O at the grain boundary of a Σ7 (321)[-111] symmetric tilt bicrystal of fcc Rh, areal solute density 1.23 atoms/nm²; RPBE (remark: the same calculation in r2SCAN missed its lab check); segregation energy at the most stable site, relative to the most stable site in bulk Rh (negative = bound): -0.94 eV